DFT (PBE) predicts that a neutral phosphorus vacancy in orthorhombic ordered RuP<sub>0.5</sub>Sb<sub>0.5</sub> [No. 31] (32 atoms per supercell, pure elements as reference) has a formation energy of 3.18 eV.